{"compound": "Ni(CH2CHCH2)2* ⟶ Ni(CH2CHCH2)* + CH2CHCH2* on Ni/Si-terminated NiSi(111) with a CH3 areal density of 5.2 per nm²", "system": "cell cross-section 1.16 nm^2", "method": "rev-vdW-DF2", "remark": "the saddle has no imaginary mode on a rigid slab; the surface itself rearranges; the layer rearranges into a higher form than its reference, and a lower one may exist; getting through the layer probably has a higher barrier; the saddle is mainly another motion than the bond's breaking", "Ni-C distance in the transition state (breaking bond) [Å]": 2.21, "net Bader charge on the adsorbate in the transition state [e]": -2.01, "zero-point correction to the forward barrier [eV]": 0.01}